rev-vdW-DF2 gives GaTe (gallium(II) telluride) in R-3m (uniaxial [11-20] strain of +1.5%) a N(E) within ~0.2 eV of EF of 0.018 states/eV per atom.